[revPBE] GeTi2VO8 in Cmm2, #35, cell parameters taken from HfTi2VO8: largest local spin magnetic moment μ_spin = 0.913 μB
[r²SCAN] AgLi2Sb (silver lithium antimonide) in Fm-3m, #225: ΔEf = -0.43 eV/atom